First-principles data

crystal  symmetry  case  functional  result
Ge3Ni4Si  Pm  -  DFT (PBEsol)  D(E) averaged from about 0.2 eV below to about 0.2 eV above E_F 0.268 states/eV per atom
Ge2Pd3PtSi2  Pm  under +6.75% shear between [010] and [001]  DFT (r2SCAN)  D(E) averaged from about 0.2 eV below to about 0.2 eV above E_F 0.258 states/eV per atom; strain energy 16.73 meV atom⁻¹; shear stress 4.991 GPa
Co3Ge2  P-6m2  -  DFT (r2SCAN)  D(E) averaged from about 0.2 eV below to about 0.2 eV above E_F 0.876 states/eV per atom; spin polarization ratio near the Fermi energy -55.77 %; maximum local spin moment 1.344 μB
Ag3Cu3Sn2  Pmm2  +2% biaxial strain in the (001) plane, other dimensions held  DFT (r2SCAN)  D(E) averaged from about 0.2 eV below to about 0.2 eV above E_F 0.262 states/eV per atom; mean in-plane stress (negative in compression) 3.684 GPa
AgAlCuPt  Pmmm  -  DFT (PBE)  D(E) averaged from about 0.2 eV below to about 0.2 eV above E_F 0.379 states/eV per atom; mean carrier speed at the Fermi energy 6.993 10⁵ m/s
Cu2GaIr  Fm-3m  in the Cu2CoGa lattice  DFT (PBEsol)  D(E) averaged from about 0.2 eV below to about 0.2 eV above E_F 0.405 states/eV per atom; mean carrier speed at the Fermi energy 7.302 10⁵ m/s
Cl3Li2  R-3c  -  DFT (PBEsol)  D(E) averaged from about 0.2 eV below to about 0.2 eV above E_F 0.688 states/eV per atom
CHfN2Ti2  I4/mmm  -  DFT (PBEsol)  D(E) averaged from about 0.2 eV below to about 0.2 eV above E_F 0.366 states/eV per atom